Computed values

Crystal, Case, Functional, Remark, Segregation energy from the same sort of site in bulk NiAl (negative if bound) (most stable site) [eV]
Σ3 (111)[11̄0] symmetric tilt grain boundary of CsCl-structured NiAl with substitutional S on Al sites, 1.76 solutes per nm² of boundary, r²SCAN, not checked against measurements, -0.96